Computed values

1. c-HfO₂ (111) slab in vacuum (Fm-3m, 5 cation layers), 2 H₂O adsorbed on each surface per 44 Å² cell: one-shot HSE06 on r²SCAN+rVV10 orbitals and geometries (remark: not checked against measurements; the film left that phase as it relaxed, and what it became depends on the search) slab energy in excess of the bulk crystal and free H₂O at 0 K, divided by the total area of both surfaces -0.112 J m⁻², energy with respect to the bulk monoclinic (P21/c) phase and isolated H₂O at 0 K 207.3 meV per cation